First-principles data

Mg-In compound Mg₅In (No. 189), (101̄0) face, 19.2 Å thick film
functional: PBE
density of states within about 0.2 eV of the Fermi level: 0.480 states/eV per atom

Ta-W-Ag compound TaW₃Ag (No. 8), (010) face, 6.8 Å thick film
functional: PBE
density of states within about 0.2 eV of the Fermi level: 0.857 states/eV per atom

CoNiAl2 (P4/mmm), (110) surface, 8.0 Å film
functional: PBE
density of states within about 0.2 eV of the Fermi level: 0.624 states/eV per atom

Fe-Co-Ni compound FeCo₂Ni₃ (No. 99)
functional: PBEsol
density of states within about 0.2 eV of the Fermi level: 1.085 states/eV per atom
spin polarisation near the Fermi level: -65.61 %
largest spin moment on one atom: 2.457 μB

CoPt2Ni3, (100) film, about 13 Å thick (on the ordered crystal's own axes)
functional: PBE
density of states within about 0.2 eV of the Fermi level: 1.393 states/eV per atom
spin polarisation near the Fermi level: -70.83 %
largest spin moment on one atom: 2.047 μB

dipalladium silicide(101̄0) surface (No. 189), 11.1 Å thick film
functional: PBEsol
density of states within about 0.2 eV of the Fermi level: 0.247 states/eV per atom

NiCoGeSi(010) surface (No. 26), 17.5 Å thick film
functional: RPBE
density of states within about 0.2 eV of the Fermi level: 0.356 states/eV per atom

orthorhombic manganese monophosphide(001) surface (No. 62), 11.7 Å thick film
functional: LDA
density of states within about 0.2 eV of the Fermi level: 0.602 states/eV per atom
spin polarisation near the Fermi level: -37.04 %
largest spin moment on one atom: 2.622 μB

CuO (P42/mmc), (101) surface, 7.6 Å film
functional: PBE
density of states within about 0.2 eV of the Fermi level: 0.672 states/eV per atom

HfTi₂CN₂(101̄0) surface (No. 164), 5.3 Å thick film
functional: WC
density of states within about 0.2 eV of the Fermi level: 0.521 states/eV per atom

tantalum(IV) carbide, film with its surfaces parallel to the (110) planes, ~9 Å thick, outermost Ta replaced by Nb
functional: r2SCAN
density of states within about 0.2 eV of the Fermi level: 0.324 states/eV per atom

Ca2AgGe (Amm2), (010) surface, 5.8 Å film
functional: PBEsol
density of states within about 0.2 eV of the Fermi level: 0.692 states/eV per atom